Calculated properties

crystal & space group & functional & remark & enthalpy of mixing ΔH_mix from the Fm-3m end members Mg2Ge and Mg2Sn [meV per atom] \\
\hline
Sn3Mg8Ge & Pm-3m, No. 221 & PW91 & doubtful: it includes the strain energy of another functional's geometry & 11.43 \\